As4S3 (space group R-3m) by rev-vdW-DF2 => theoretical band gap 0.00 eV
Co9ZnGa2 (space group P4/mmm), at 4 GPa by DFT (PBEsol) => average DOS within approximately ±0.4 eV of the Fermi level 1.441 states/eV per atom, spin polarization ratio near the Fermi energy -70.64 %, highest spin magnetic moment among all atomic sites 1.532 Bohr magnetons
TaRhAl5 (space group P4/mmm), keeping the ZrRhAl5 lattice by AM05 => average DOS within approximately ±0.2 eV of the Fermi level 0.486 states/eV per atom
Cd6S2SeTe3 (space group Cm) by HSEsol => theoretical band gap 1.12 eV